| crystal | system | method | remark | result |
|---|---|---|---|---|
| otherwise H-covered Si0.5Ge0.5(001)-2×1 | band of the umbrella of SiH3 bonded to Si (2 modes per cell) at the reacting site after the step Si2H6(g) → SiH3* + SiH3* (at the two atoms of one dimer (bare Si and bare Si)), 2.5 nm² cell | GGA-PBEsol | not checked against measurements; the product may have lower forms; rough, from few k-points | I_IR per cell (in-plane, x + y) 270 km/mol |
| hydroxyl-covered monoclinic ZrO2(-111) with 4.5 bridged OH groups per nm² | band of the bend of OH bonded to two Zr (the lower in wavenumber of 2 such; 2 modes per cell) at the reacting site after the step O-H* + HfCl4 → O-HfCl3* + HCl, slab model with a cell area of 1.3 nm² | rev-vdW-DF2 | not checked against measurements; the product may have lower forms | surface-normal component of the infrared intensity per cell 14 km/mol |
| Si(001)-(2×1):H surface (termination intact outside the sites involved) | band of the scissor of BH2 bonded to two Si (one mode per cell) at the reacting site after the step B2H6(g) → BH3* + BH3(g) (at the two atoms of one dimer (bare Si and bare Si)), slab model with a cell area of 2.4 nm² | GGA-PBEsol | not checked against measurements; the product may have lower forms | surface-normal component of the infrared intensity per cell 6.8 km/mol |
| bare W(110) | band of the in-plane vibration of H bonded to three W (mixed with the up-and-down vibration of H bonded to three W; the higher in wavenumber of 2 such; one mode per cell) at the reacting site before the step Cl* + H* → HCl (earlier: HCl dissociates at a bond to H), 1.1 nm² cell | rev-vdW-DF2 | not checked against measurements | surface-normal component of the infrared intensity per cell 0.1 km/mol |
| α-cristobalite SiO2(101) slab bearing 4.9 single silanols (≡Si-OH) per square nanometer of surface | band of the O-H stretch of hydrogen-bonded OH bonded to Si (the higher in wavenumber of 2 such; one mode per cell) at the reacting site before the step O-Hf(C5H5)(NMe2)2* → O-HfH(C5H5)(NMe2)* + MeN=CH2 (earlier: HfCp(NMe2)3 binds at O-H and loses NMe2 as HNMe2), slab model with a cell area of 1.6 nm² | GGA-PBEsol | not checked against measurements | surface-normal component of the infrared intensity per cell 22 km/mol |
| β-Si3N4(0001) with 6.0 OH and 6.0 NH per nm² | band of the antisymmetric Si-N stretch of NH bonded to two Si (one mode per cell), 1.5 nm² cell | GGA-PBEsol | not checked against measurements; less sure, as it couples to atoms that were held; rough, from few k-points | I_IR per cell (in-plane, x + y) 0.2 km/mol |
| clean (0001) surface of cobalt | band of the rock of CH2 bonded to C and S (mixed with the rock of CH3 bonded to C; one mode per cell) at the reacting site after the step EtSH → SEt* + H* (EtSH dissociates at a bond to H), slab model with a cell area of 0.8 nm² | rev-vdW-DF2 | not checked against measurements; the product may have lower forms | surface-normal component of the infrared intensity per cell 0.0 km/mol |
| hydroxylated α-Al2O3(0001), with 15.3 bridging OH per nm² | band of the Al-O stretch of OH bonded to two Al (mixed with the motion of the slab's own bonds; one mode per cell) at the reacting site before the step O-HfCl3* + H2O → O-HfCl2(OH)* + HCl (earlier: HfCl4 binds at O-H and loses Cl as HCl), 1.4 nm² cell | GGA-PBEsol | not checked against measurements; less sure, as it couples to atoms that were held; rough, from few k-points | I_IR per cell (in-plane, x + y) 270 km/mol |
| clean (110) surface of molybdenum | band of the in-plane vibration of H bonded to three Mo (mixed with the up-and-down vibration of H bonded to three Mo; the lower in wavenumber of 2 such; one mode per cell) at the reacting site before the step Cl* + H* → HCl (earlier: HCl dissociates at a bond to H), slab model with a cell area of 1.1 nm² | r2SCAN+rVV10 | not checked against measurements | surface-normal component of the infrared intensity per cell 0.4 km/mol |
| hydroxylated m-HfO2(-111) (2.3 terminal OH and 2.3 μ-OH per nm²) | band of the skeletal bend at Mo bonded to five C and O (mixed with the skeletal bend at C bonded to Mo and O; skeletal bend at O bonded to C and Hf; the 2nd highest in wavenumber of 3 such; 2 modes per cell) at the reacting site after the step Mo(CO)6 → Mo(CO)5* + CO, slab model with a cell area of 1.3 nm² | rev-vdW-DF2 | not checked against measurements; the product may have lower forms | surface-normal component of the infrared intensity per cell 9.5 km/mol |
| NH2/H-terminated GaN(10-10) (one NH2 on each surface Ga, one H on each surface N) | band of the antisymmetric N-H stretch of weakly hydrogen-bonded NH2 bonded to Ga (6 modes per cell), slab model with a cell area of 1.0 nm² | GGA-PBEsol | not checked against measurements; rough, from few k-points | I_IR per cell (in-plane, x + y) 160 km/mol |
| Ge(100)-(2×1), with one H on each dimer atom | band of the rock of CH2 bonded to C and N (mixed with the rock of CH3 bonded to C; the lower in wavenumber of 2 such; 2 modes per cell) at the reacting site after the step Ge-H* + Hf(NEtMe)4 → Ge-Hf(NEtMe)3* + HNEtMe, 1.3 nm² cell | GGA-PBEsol | not checked against measurements; the product may have lower forms; rough, from few k-points | I_IR per cell (in-plane, x + y) 2.0 km/mol |
| NH2/H-terminated AlN(10-10) (one NH2 on each surface Al, one H on each surface N) | band of the Al-N stretch of NH2 bonded to Al (mixed with the motion of the slab's own bonds; 2 modes per cell) at the reacting site before the step N-H* + Hf(NEtMe)4 → N-Hf(NEtMe)3* + HNEtMe, slab model with a cell area of 0.9 nm² | GGA-PBEsol | not checked against measurements | surface-normal component of the infrared intensity per cell 1.2 km/mol |
| 4H-SiC(0001), with one OH on each top Si atom | band of the Si-C stretch of CH3 bonded to Si (mixed with the rock of CH3 bonded to Si; 2 modes per cell) at the reacting site after the step O-H* + SiMe3(NMe2) → O-SiMe3* + HNMe2, 1.0 nm² cell | r2SCAN+rVV10 | not checked against measurements; an idealized termination; the product may have lower forms | surface-normal component of the infrared intensity per cell 0.0 km/mol |
| amorphous Si2N2O surface carrying 1.7 × 10¹⁴ NH2, 3.4 × 10¹⁴ OH and 3.4 × 10¹⁴ NH per cm² | band of the bend of NH bonded to two Si (mixed with the antisymmetric Si-N stretch of NH bonded to two Si; 4 modes per cell), slab model with a cell area of 1.2 nm² | rev-vdW-DF2 | not checked against measurements; one small patch, and a learned potential made the glass | surface-normal component of the infrared intensity per cell 51 km/mol |
| (010) facet of beta-phase Ga2O3 hydroxylated to 5.8 terminal and 5.8 bridging OH sites per nm² | band of the O-H stretch of weakly hydrogen-bonded OH bonded to Ga (2 modes per cell), slab model with a cell area of 1.4 nm² | r2SCAN+rVV10 | not checked against measurements; noisy force constants | surface-normal component of the infrared intensity per cell 11 km/mol |